Simulation summary

compound; space group; case; method; remark; result
Ni2GaBi; No. 31; -; PW91; -; electronic density of states near the Fermi level (within about 0.2 eV) 0.612 states/eV per atom
LiPtAgGa; No. 216; -; WC; -; "electronic density of states near the Fermi level (within about 0.2 eV) 0.323 states/eV per atom; average band velocity magnitude at EF 9.951 10⁵ m/s"
Cu6GaPb; No. 25; -; optB88-vdW; -; electronic density of states near the Fermi level (within about 0.2 eV) 0.293 states/eV per atom
Cr3C2N; No. 189; -; AM05; doubtful; electronic density of states near the Fermi level (within about 0.2 eV) 0.392 states/eV per atom
RuMoCN; No. 187; at 2 GPa; r2SCAN; -; electronic density of states near the Fermi level (within about 0.2 eV) 0.671 states/eV per atom
Mn2Fe3PdNi4; No. 99; -; PBE; -; "electronic density of states near the Fermi level (within about 0.2 eV) 0.782 states/eV per atom; spin polarization near EF -50.89 %; maximum local spin moment 3.525 Bohr magnetons"
Re3Co5; No. 25; on the lattice of Re3Ru5; LDA; -; "electronic density of states near the Fermi level (within about 0.2 eV) 1.133 states/eV per atom; spin polarization near EF -29.41 %; maximum local spin moment 1.408 Bohr magnetons"
LiGa; No. 227; -; WC; doubtful; electronic density of states near the Fermi level (within about 0.2 eV) 0.133 states/eV per atom
NiAl; No. 166; +0.8% biaxial strain in the (0001) plane; PBE; -; "electronic density of states near the Fermi level (within about 0.2 eV) 0.406 states/eV per atom; average band velocity magnitude at EF 6.321 10⁵ m/s; energy relative to the unstrained structure 1.319 meV atom⁻¹; average in-plane stress (tensile positive) 2.109 GPa"
ErHfC4; No. 47; +1.5% biaxial strain in the (010) plane; PBEsol; -; "electronic density of states near the Fermi level (within about 0.2 eV) 0.896 states/eV per atom; spin polarization near EF -78.29 %; maximum local spin moment 2.353 Bohr magnetons; energy relative to the unstrained structure 6.682 meV atom⁻¹; average in-plane stress (tensile positive) 6.967 GPa"
Ni3Pd3Al2; No. 160; at 20 GPa; PBE; -; electronic density of states near the Fermi level (within about 0.2 eV) 0.537 states/eV per atom
ZrAu2; No. 139; -; revPBE; -; "electronic density of states near the Fermi level (within about 0.2 eV) 0.540 states/eV per atom; average band velocity magnitude at EF 2.400 10⁵ m/s"
Ga2BiCl; P-6m2; on the lattice of Ga2SbCl; rev-vdW-DF2; -; electronic density of states near the Fermi level (within about 0.2 eV) 0.310 states/eV per atom
NiAs-type SnCu; -; -; AM05; -; "electronic density of states near the Fermi level (within about 0.2 eV) 0.333 states/eV per atom; average band velocity magnitude at EF 11.04 10⁵ m/s"
ordered NiGe0.25Si0.75; No. 146; +3.6% shear strain between [11-20] and [0001]; PBE; -; electronic density of states near the Fermi level (within about 0.2 eV) 0.352 states/eV per atom
ordered Mg0.5Cd0.5Te; No. 123; -1.5% uniaxial strain along [001], other dimensions held; r2SCAN; -; "electronic density of states near the Fermi level (within about 0.2 eV) 0.161 states/eV per atom; average band velocity magnitude at EF 4.138 10⁵ m/s; energy relative to the unstrained structure 1.969 meV atom⁻¹; tension-positive uniaxial stress -1.518 GPa"
FeCo3; No. 47; -; SCAN; -; "electronic density of states near the Fermi level (within about 0.2 eV) 0.542 states/eV per atom; average band velocity magnitude at EF 4.859 10⁵ m/s; spin polarization near EF -53.54 %; maximum local spin moment 2.752 Bohr magnetons"
TaSi3C2Ge2; No. 156; at 6 GPa; PBEsol; -; electronic density of states near the Fermi level (within about 0.2 eV) 0.435 states/eV per atom
Mg2Ni3Ga; No. 166; +1.5% uniaxial strain along [1-100]; LDA; -; "electronic density of states near the Fermi level (within about 0.2 eV) 0.455 states/eV per atom; energy relative to the unstrained structure 1.782 meV atom⁻¹; tension-positive uniaxial stress 2.850 GPa"
β-tin Ge; -; -; PBEsol; -; "electronic density of states near the Fermi level (within about 0.2 eV) 0.411 states/eV per atom; average band velocity magnitude at EF 13.18 10⁵ m/s"
SnCuO2; No. 99; -; vdW-DF2; -; "electronic density of states near the Fermi level (within about 0.2 eV) 0.437 states/eV per atom; average band velocity magnitude at EF 3.137 10⁵ m/s"
CuO4I; No. 121; on the lattice of AgO4I; revPBE+D3(BJ); doubtful; electronic density of states near the Fermi level (within about 0.2 eV) 0.317 states/eV per atom
Fe2CoPd3Ni2; No. 47; -; PBEsol; -; "electronic density of states near the Fermi level (within about 0.2 eV) 0.595 states/eV per atom; spin polarization near EF -53.50 %; maximum local spin moment 2.967 Bohr magnetons"
Ti2MoN3; No. 164; -; LDA; -; electronic density of states near the Fermi level (within about 0.2 eV) 0.511 states/eV per atom
Cr3Fe3Sn2; P-6m2; +2% uniaxial strain along [0001], other dimensions held; PBE; -; "electronic density of states near the Fermi level (within about 0.2 eV) 0.679 states/eV per atom; spin polarization near EF 20.36 %; maximum local spin moment 2.277 Bohr magnetons; energy relative to the unstrained structure 4.605 meV atom⁻¹; tension-positive uniaxial stress 5.231 GPa"
Cu4VO4; No. 82; -; LDA; -; electronic density of states near the Fermi level (within about 0.2 eV) 0.480 states/eV per atom
PtNi5; Pmmm; -; PBEsol; -; "electronic density of states near the Fermi level (within about 0.2 eV) 1.685 states/eV per atom; spin polarization near EF -75.97 %; maximum local spin moment 0.685 Bohr magnetons"
Ti3Cu2Al2; No. 107; -3% biaxial strain in the (001) plane; r2SCAN; -; "electronic density of states near the Fermi level (within about 0.2 eV) 0.666 states/eV per atom; energy relative to the unstrained structure 13.93 meV atom⁻¹; average in-plane stress (tensile positive) -4.841 GPa"
ordered Ge0.2Si0.8C; No. 160; -; r2SCAN; -; electronic density of states near the Fermi level (within about 0.2 eV) 0.156 states/eV per atom
HgPbO3; R32; -; PBE; doubtful; electronic density of states near the Fermi level (within about 0.2 eV) 0.145 states/eV per atom
In2GaAlSe6; No. 146; -; PBEsol; doubtful; electronic density of states near the Fermi level (within about 0.2 eV) 0.015 states/eV per atom
FePtNi; P3m1; -; optB86b-vdW; -; "electronic density of states near the Fermi level (within about 0.2 eV) 0.895 states/eV per atom; average band velocity magnitude at EF 3.898 10⁵ m/s; spin polarization near EF -58.84 %; maximum local spin moment 2.785 Bohr magnetons"